When the reaction O-H* + RuO4 → O-RuO3(OH)* on SiOCH, modeled as methylated amorphous SiO2 with 2.8 Si-CH3 and 1.4 OH per nm² (in-plane cell area 1.45 nm², pressure of the gas 10 Pa) is calculated with transition-state theory on rev-vdW-DF2//r2SCAN+rVV10 (remark: this method missed its lab check on sticking probabilities; a lower, reacted state exists; one patch of a glass that a learned potential made; the slab may have a lower form; with estimated vibrations), the log10(k/s⁻¹) from the adsorbed state at 250 °C is 0.0.